Calculated properties

At the HSE06@PBE level, a (100) slab of t-hafnium dioxide (7.2-Å-thick slab) shows a calculated electronic band gap of 5.58 eV. As measured, bulk HfO2 (monoclinic, P21/c) has a band gap of 6.0 eV (approximate).
At the TPSS level, trigonal VAlSb in P3112, trigonal shows a magnetic moment of 0.19 μB/atom.
According to r2SCAN+D3(BJ), HfSnS2Se2 in P3m1 has a lattice parameter along the a axis of 3.716 angstrom and a unit cell dimension c of 12.25 angstrom.
According to PBE+D3(BJ), a (110) slab of tetragonal ordered Cd0.5Zn0.5Te in I-42d, tetragonal (4.5-Å-thick slab) has an EA of 3.08 eV.
According to r²SCAN, zinc-blende gallium(III) arsenide in F-43m, cubic has a lattice parameter along the a axis of 5.667 angstrom, a calculated density of 5.279 g/cc, an average nearest-neighbor distance ⟨dNN⟩ of 2.454 angstrom and an average distance between As and its 4 nearest neighbours of 2.454 angstrom. In the lab, it shows a = 5.65 Å (zincblende, 298 K) and a density of 5.32 g/cm³ (semi-insulating).
According to r2SCAN+rVV10, monoclinic In4TeSeS2 in Cm, monoclinic has an effective mass of electrons of 0.13 mₑ.
At the GGA-PBEsol level, an Al-for-Cd substitution (Al(Cd)) (site 2 of 2) in trigonal Cd2Zn4Se3Te3 in P3m1, trigonal (25% Al doping) shows a calculated E_gap (HOMO-LUMO) of 0.000 eV.
At the RPBE level, a (010) slab of orthorhombic Ge2N2O in Cmc21, orthorhombic (5.8-Å-thick slab) shows an EA of 4.69 eV.